Calculated properties

Crystal, Space group, Case, Functional, Remark, "Segregation energy (on the site nearest the fault plane, negative if bound) [eV]", "Segregation energy (on the lowest site near the fault, negative if bound) [eV]"
Nb, Im-3m, Pt on Nb's site at the top of the slip by 1/2[1-11] on (110), PBEsol on r²SCAN geometries, not checked against measurements, 0.296, 0.056